First-principles data

TASK run on ScLiSTe (#166) finished: mean electron effective mass = 2.09 m_e